1. glassy SnO$_{2}$-MgO-Ga$_{2}$O$_{3}$ (molar ratio 60:28.9:11.1): r2SCAN (remark: a learned potential made the glass) low-frequency dielectric constant 13.5
2. glassy HfO$_{2}$-Al$_{2}$O$_{3}$-Sc$_{2}$O$_{3}$ (molar ratio 78:13.4:8.5): r2SCAN (remark: a learned potential made the glass) low-frequency dielectric constant 17.5
3. amorphous Y88Ta12 oxide: r2SCAN with HSE06's shift (remark: a learned potential made the glass) calculated band gap energy by the Tauc method 5.12 eV, n at 633 nm 2.009
4. glassy As$_{40}$Te$_{34}$Se$_{26}$: r2SCAN with HSE06's shift (remark: a learned potential made the glass; this method failed a lab check: Tauc gap, between like materials) calculated band gap energy by the Tauc method 0.929 eV